Computed values

r²SCAN+rVV10 with HSE06 band edges gives CaCd2Sb2 (10-11) grown on ZrGeO4 (103) a valence-band edge of CaCd2Sb2 above that of ZrGeO4 of 3.30 eV and a conduction-band edge of CaCd2Sb2 above that of ZrGeO4 of -1.94 eV. r²SCAN+rVV10 with HSE06 band edges gives RbSmS2 (0001) grown on GaAs (111)B (remark: 4f levels left out) a valence-band edge of RbSmS2 above that of GaAs of -2.20 eV and a conduction-band edge of RbSmS2 above that of GaAs of -0.419 eV. r²SCAN+rVV10 with HSE06 band edges predicts that SrHfO3 (010) grown on PdSe2 (001) has a valence-band edge of SrHfO3 above that of PdSe2 of -1.40 eV. r²SCAN+rVV10 with HSE06 band edges predicts that CaMg2Bi2 (0001) grown on GaAs (111)A, fit 2 has a valence-band edge of CaMg2Bi2 above that of GaAs of 0.733 eV and a conduction-band edge of CaMg2Bi2 above that of GaAs of -0.00299 eV. r²SCAN+rVV10 with HSE06 band edges gives Fm-3m MgO(100) on Pn-3m SiC2N4(100) a valence-band edge of MgO above that of SiC2N4 of -0.892 eV and a conduction-band edge of MgO above that of SiC2N4 of 0.238 eV. r²SCAN+rVV10 with HSE06 band edges gives BAs (100) grown on MgO (100) a valence-band edge of BAs above that of MgO of 4.10 eV and a conduction-band edge of BAs above that of MgO of -0.837 eV. r²SCAN+rVV10 with HSE06 band edges gives F-43m InP(110) on I-42d CuGaS2(101), fit 2 a valence-band edge of InP above that of CuGaS2 of 0.225 eV and a conduction-band edge of InP above that of CuGaS2 of -0.577 eV. r²SCAN+rVV10 with HSE06 band edges gives LiTaO3 (11-20) grown on LiO (11-20) a valence-band edge of LiTaO3 above that of LiO of -0.641 eV and a conduction-band edge of LiTaO3 above that of LiO of 0.241 eV. r²SCAN+rVV10 with HSE06 band edges gives F-43m BeS(110) on P63mc ZnO(10-10) a valence-band edge of BeS above that of ZnO of 0.424 eV and a conduction-band edge of BeS above that of ZnO of 1.98 eV. r²SCAN+rVV10 with HSE06 band edges predicts that SiS2 (010) grown on PbS (100) has a valence-band edge of SiS2 above that of PbS of -2.57 eV and a conduction-band edge of SiS2 above that of PbS of 0.867 eV. r²SCAN+rVV10 with HSE06 band edges gives R-3 CaPdF6(01-12) on P-43m Cu3TaSe4(110) a valence-band edge of CaPdF6 above that of Cu3TaSe4 of -3.11 eV and a conduction-band edge of CaPdF6 above that of Cu3TaSe4 of -1.07 eV. r²SCAN+rVV10 with HSE06 band edges gives RbO (001) grown on BaSnO3 (110) a valence-band edge of RbO above that of BaSnO3 of 2.40 eV and a conduction-band edge of RbO above that of BaSnO3 of 3.31 eV. r²SCAN+rVV10 with HSE06 band edges gives ScNbO4 (010) grown on BaSb2O6 (10-11) a valence-band edge of ScNbO4 above that of BaSb2O6 of 0.161 eV and a conduction-band edge of ScNbO4 above that of BaSb2O6 of 0.432 eV. r²SCAN+rVV10 with HSE06 band edges gives AgAlTe2 (101) grown on TlInTe2 (100) a valence-band edge of AgAlTe2 above that of TlInTe2 of 0.158 eV and a conduction-band edge of AgAlTe2 above that of TlInTe2 of 1.21 eV. r²SCAN+rVV10 with HSE06 band edges predicts that BiF3 (101) grown on Sb2TeSe2 (0001) has a valence-band edge of BiF3 above that of Sb2TeSe2 of -4.04 eV and a conduction-band edge of BiF3 above that of Sb2TeSe2 of 1.22 eV. r²SCAN+rVV10 with HSE06 band edges predicts that Cu2HgSiTe4 (110) grown on Cs2SnCl6 (110) has a valence-band edge of Cu2HgSiTe4 above that of Cs2SnCl6 of 3.46 eV and a conduction-band edge of Cu2HgSiTe4 above that of Cs2SnCl6 of 0.232 eV. r²SCAN+rVV10 with HSE06 band edges predicts that CdAs2O6 (10-11) grown on hexagonal MoTe2 (0001) has a valence-band edge of CdAs2O6 above that of MoTe2 of -3.74 eV and a conduction-band edge of CdAs2O6 above that of MoTe2 of -0.726 eV. r²SCAN+rVV10 with HSE06 band edges gives SiO2 (001) [I-42d] grown on AlN (10-10) a valence-band edge of SiO2 above that of AlN of -1.05 eV and a conduction-band edge of SiO2 above that of AlN of 1.13 eV. r²SCAN+rVV10 with HSE06 band edges gives ZnO (0001)A grown on YOF (0001) a valence-band edge of ZnO above that of YOF of 0.824 eV and a conduction-band edge of ZnO above that of YOF of -3.31 eV. r²SCAN+rVV10 with HSE06 band edges gives CdSnP2 (110) grown on Ge (110) a valence-band edge of CdSnP2 above that of Ge of -0.843 eV and a conduction-band edge of CdSnP2 above that of Ge of -0.314 eV. r²SCAN+rVV10 with HSE06 band edges gives P-3m1 BaMg2As2(0001) on Fd-3m Si(110), fit 2 a valence-band edge of BaMg2As2 above that of Si of -0.471 eV and a conduction-band edge of BaMg2As2 above that of Si of -0.0136 eV. r²SCAN+rVV10 with HSE06 band edges predicts that ZnTe (100) grown on NiO (100) has a valence-band edge of ZnTe above that of NiO of 1.72 eV and a conduction-band edge of ZnTe above that of NiO of -0.878 eV. r²SCAN+rVV10 with HSE06 band edges gives P63/mmc InSe(0001) on C2/c SrSiO3(100), fit 3 a valence-band edge of InSe above that of SrSiO3 of 1.27 eV and a conduction-band edge of InSe above that of SrSiO3 of -4.07 eV. r²SCAN+rVV10 with HSE06 band edges predicts that hexagonal CdS (11-20) grown on RbO (001) has a valence-band edge of CdS above that of RbO of -2.02 eV and a conduction-band edge of CdS above that of RbO of -3.32 eV.